Simulation summary

* Ge vacancy near the heterointerface of Si0.5Ge0.5 coherently grown on Si(001), z = 3.5 Å into Si0.5Ge0.5, with z = 0 at interface 1, site surrounded by 2 Ge and 2 Si nearest neighbours: hybrid DFT (HSE06) (remark: one site in one model; this method missed its lab check) A_iso(73Ge) of the atom with the highest spin population, q = -1 -173.0 MHz
* a Ge dangling bond (backed by two Ge and one O) near the interface of GeO2 on Ge(001), 0.8 Å into the Ge from interface 1: hybrid DFT (HSE06) (remark: one site in one model; this method missed its lab check) A_iso(73Ge) of the atom with the highest spin population, q = 0 -313.2 MHz